At the DFT (r2SCAN) level, BaGa2O4 in P6322 shows a ρ of 5.08 g/cm3, a decomposition energy (negative if stable) of 29 meV per atom and a cohesion energy of 5.15 eV/atom.
At the DFT (r2SCAN) level, cubic Ba2AgSb in Fm-3m, No. 225 shows an E_form of -0.9 eV/atom.
According to r2SCAN+U, triclinic BiCoF6 in P-1, No. 2 has an atomic volume of 15 Å³/atom.
At the DFT (PBE) level, triclinic ZnTe in P-1, No. 2 shows a ρ of 5.45 g/cm3, a decomposition energy (negative if stable) of 257 meV per atom and a cohesion energy of 1.97 eV/atom. When ZnTe (F-43m) is measured, the cohesive energy is 107 kcal/mol. When ZnTe (zincblende, F-43m) is measured, the density is 5.6 g/cm³ (300 K).
At the r2SCAN+U level, monoclinic MnPd2F6 in P2_1/c, No. 14 shows a ρ of 5.13 g/cm3 and a decomposition energy (negative if stable) of 13 meV per atom.
At the DFT (r2SCAN) level, CaFe2O4-type BaGd2O4 shows a largest local moment of 6.85 Bohr magnetons, a Js of 0.00 T and an energetic preference for ferromagnetism over the lowest-lying alternative ordering of -3 meV per magnetic atom.
According to r2SCAN+rVV10, monoclinic Pt2BrCl3 in P2_1, No. 4 has a ρ of 6.72 g/cm3 and a cohesion energy of 3.42 eV/atom.
At the r2SCAN+rVV10 level, monoclinic Sr5SnBr6 in C2/m, No. 12 shows a ρ of 3.74 g/cm3, a decomposition energy (negative if stable) of 50 meV per atom and a cohesion energy of 3.80 eV/atom.
At the DFT (PBE) level, hexagonal YFe3Co2 in P6/mmm, No. 191 shows a ρ of 7.19 g/cm3, a decomposition energy (negative if stable) of 10 meV per atom, a cohesion energy of 4.92 eV/atom and a N(EF) of 0.98 per eV per atom.
According to r2SCAN+rVV10, rhombohedral LaGdI6 in R3, No. 146 has a ρ of 4.87 g/cm3, a decomposition energy (negative if stable) of 38 meV per atom and a cohesion energy of 3.80 eV/atom.
According to r2SCAN+rVV10, SbTeI in Pnma has a net spin moment of 0.0 μB/atom.
At the DFT (PBE) level, Y2CoZn in Fm-3m shows a calculated band gap of 0.0 eV.